Simulation summary

Within HSEsol, rhombohedral GdTlSe$_2$ (No. 166) is found to have a calculated band gap of 1.28 eV.